First-principles data

Formula & Symmetry & Theory & Result & measured \\
\hline
FePd6Ni2 & Fmmm & DFT-PBEsol & average volume per atom 13.4 Å³ per atom & - \\
L12 TiRh3 & - & HSE12s & computed band gap Eg 0.00 eV & band gap 0 eV (a metal, no gap) \\